First-principles data

Formula & Case & Functional & Remark & Density [g/cm³] & Effective polar phonon frequency [cm-1] \\
\hline
P21/c ZrO2 with 12.5% of the cations replaced by Ti & clamped to the polar phase's (111) plane at +2% biaxial strain, in its own lowest orientation, one quasi-random Zr28Ti4O64 cell & r2SCAN+rVV10 & - & 5.874 & 322 \\
polar Pca2₁ phase of HfO2 with 3.12 cat.% Mg and compensating vacancies on 1.56% of O sites & (111) film at +2% biaxial strain, one quasi-random Hf31MgO63 cell & r2SCAN+rVV10 & - & 10.055 & 285 \\
polar Pca2₁ phase of ZrO2 with 3.12 cat.% Ba and compensating vacancies on 1.56% of O sites & (001) film at +3% biaxial strain, one quasi-random Zr31BaO63 cell & r2SCAN+rVV10 & - & 5.770 & 265 \\
polar Pca2₁ phase of Hf0.5Zr0.5O2 with 12.5 cat.% Sc and compensating vacancies on 3.12% of O sites & (111) film at -2% biaxial strain, one quasi-random Hf14Zr14Sc4O62 cell & r2SCAN+rVV10 & the polar phase is strongly distorted & 7.825 & 255 \\